Calculated properties

AlN, S–Ti defect pair (S(N)–Ti(Al)), 0 charge state, spin-1, near-C_3v symmetry
functional: DD-PBE0 on HSE06 geometries
total spin population on the Al atoms: 0.23 electrons
total spin population on the N atoms: 0.22 electrons
total spin population on the S atoms: 0.07 electrons
total spin population on the Ti atoms: 1.48 electrons

sapphire (Al2O3), Mg–Cu defect pair (Mg(Al)–Cu(i)), defect charge -1, electron spin 1/2, point symmetry ~C3
functional: PBEsol on HSE06 geometries
remark: this charge is never the stable one
total spin population on the Al atoms: 0.30 electrons
total spin population on the Cu atoms: 0.19 electrons
total spin population on the Mg atoms: 0.00 electrons
total spin population on the O atoms: 0.50 electrons